{"compound": "rocksalt titanium(IV) carbide", "space_group": "Fm3̄m, cubic", "system": "strained +2.25% in shear between [110] and [001]", "method": "MEAM (force field)", "remark": "without LO-TO splitting", "top optical phonon [cm⁻¹]": 697}
{"compound": "ordered In₀.₅Al₀.₅N", "space_group": "R3m, rhombohedral", "system": "(0001)-plane biaxial strain: +0.8%", "method": "PET-OMAD-S (machine-learned potential)", "volume [Å³ per atom]": 13.1}
{"compound": "InAl2NAs2", "space_group": "I-4m2", "method": "DFT-PBEsol", "bulk modulus [GPa]": 85}
{"compound": "CaGaSnH", "space_group": "P3m1, trigonal", "method": "HSE06@PBE", "calculated band gap [eV]": 0.75}